PrCaSi3 (111) surface (P21/m) by r2SCAN → electron work function 3.62 eV
Pd4LaSb2 (211) surface (P42/mnm) by r2SCAN → electron work function 4.21 eV